Calculated properties

r2SCAN run on trigonal Cu1 F6 K1 Ra1 (#149) finished: magnitude of the Cu spin magnetic moment with spin-orbit coupling = 1.22 μ_B
r2SCAN run on YMgRhIr (F-43m) finished: theoretical Eg^SOC = 0.00 eV
r2SCAN run on hexagonal Cu3 Ga3 Rh1 (#176) finished: plasma energy = 5.19 eV, Fermi-surface rms average of vF = 6.05 ×10⁵ m/s, ρλ = 12.0 ×10⁻¹⁶ Ω m², lowest plasma frequency ωp = 4.24 eV, maximum Drude plasma frequency = 6.71 eV, ρ × λ (best axis) = 7.85 ×10⁻¹⁶ Ω m²
r2SCAN run on orthorhombic Ir1 Si1 V1 (#62) finished: vanadium 3d occupation number per atom = 3.9, mean energy of the filled vanadium 3d states measured from the Fermi level = -1.79 eV, iridium 5d occupation number per atom = 8.1, mean energy of the filled iridium 5d states measured from the Fermi level = -3.91 eV, silicon 3p occupation number per atom = 3.0, mean energy of the filled silicon 3p states measured from the Fermi level = -4.57 eV
HSE06 run on orthorhombic As1 In1 Se3 (#36) finished: theoretical Eg^dir = 1.77 eV, theoretical Eg^SOC = 1.12 eV
r2SCAN run on Nb4CoNi (I422) finished: principal EFG component Vzz at the Nb site = 4.54 ×10²¹ V/m², asymmetry parameter of the electric field gradient at Nb = 0.94, unsigned quadrupole coupling constant (QCC) of Nb = 35.1 MHz, position of the highest-frequency peak in the niobium NQR spectrum = 5.41 MHz, principal EFG component Vzz at the Co site = 1.58 ×10²¹ V/m², asymmetry parameter of the electric field gradient at Co = 0.00
r²SCAN+rVV10 run on orthorhombic Ba1 S3 Te1 (#33) finished: centre of gravity of the occupied S 3p states with respect to the top of the valence band = -2.07 eV
r2SCAN run on Ni6SnTeSe (I4mm) finished: total magnetic moment per atom = 0.03 μB per atom
r2SCAN run on AgPbScF6 (P-31c) finished: V/N = 16.6 A^3/atom
r²SCAN+rVV10 shifted to the HSE06 gap run on 3R-tantalum(IV) selenide finished: theoretical onset–gap separation (E_onset − E_gap) = 0.12 eV, direct optical absorption onset E_onset at 10 μm⁻¹ = 0.67 eV, 589 nm absorption coefficient due to k-conserving transitions = 10 per μm, ideal solar cell efficiency η (thickness L = 0.5 μm, direct absorption) = 11.6 %
r²SCAN+U run on triclinic Ni9 O10 Zn1 (#2) finished: nearest-neighbour Ni–O distance = 2.08 Å, nearest-neighbour Zn–O distance = 2.11 Å
r2SCAN run on monoclinic Fe2C2N3H3F5 (#15) finished: 11 component of the elastic stiffness tensor in Voigt notation = 80.0 GPa, 12 component of the elastic stiffness tensor in Voigt notation = 40.3 GPa, 13 component of the elastic stiffness tensor in Voigt notation = 49.9 GPa, 22 component of the elastic stiffness tensor in Voigt notation = 112 GPa, 23 component of the elastic stiffness tensor in Voigt notation = 46.9 GPa, 33 component of the elastic stiffness tensor in Voigt notation = 80.8 GPa
r2SCAN run on Ca2Fe2As2N (C2/m) finished: bulk modulus = 70 GPa
r²SCAN shifted to the HSE06 gap run on ScTaRh2Sb2 (Pmn21) finished: refractive index n along [100] at λ = 589 nm = 5.11, b-axis refractive index at 589 nm = 5.15, nc(589 nm) = 5.20
HSE06 run on elpasolite Cs2NaTbF6 (remark: 4f levels left out) finished: theoretical Eg^dir = 9.22 eV
r²SCAN+rVV10 run on BaIn2SnBr6 (R3) finished: in-plane (ab) electron effective mass = 2.3 m_e, c-axis electron effective mass = 0.60 m_e
r2SCAN run on hexagonal Au2 In3 Ir1 Y3 (#189) finished: V/N = 22.3 A^3/atom
r²SCAN+U+rVV10 run on tetragonal Br7 Cs3 Mn2 (#139) finished: total magnetic moment per atom = 0.00 μB per atom
r2SCAN run on triclinic Te3 V2 (#2) finished: electronic DOS at the Fermi energy = 0.26 per eV per atom
r²SCAN+U shifted to the HSE06 gap run on monoclinic O4 Ti1 V1 (#5) finished: long-wavelength index of refraction = 2.36, electronic part of the relative permittivity (εel) = 5.59, index of refraction n for 589 nm light = 2.61, long-wavelength birefringence = 0.194, optical anisotropy Δn (589 nm) = 0.452, direct optical absorption onset E_onset at 1 μm⁻¹ = 2.12 eV
r²SCAN+rVV10 run on Ba4RhI4 (C2/m) finished: average Bader volume of Ba = 30.3 Å³, average Bader volume of Rh = 43.4 Å³, average Bader volume of I = 55.6 Å³
r2SCAN run on triclinic Al3 V4 W2 (#2) finished: mean interband ε″ (800–2500 nm) = 44
r2SCAN run on hexagonal Ga1 Mg3 Rh2 Y3 (#189) finished: interband part of Im ε(ω) at a photon energy of 0.5 eV = 78, interband part of Im ε(ω) at a photon energy of 0.75 eV = 45, interband part of Im ε(ω) at a photon energy of 1 eV = 30, interband part of Im ε(ω) at a photon energy of 1.25 eV = 24, interband part of Im ε(ω) at a photon energy of 1.5 eV = 30, interband part of Im ε(ω) at a photon energy of 2 eV = 21
r²SCAN+rVV10 run on monoclinic Ba1 I6 In4 (#8) finished: average Bader volume of Ba = 28.6 Å³, average Bader volume of In = 31.3 Å³, average Bader volume of I = 48.9 Å³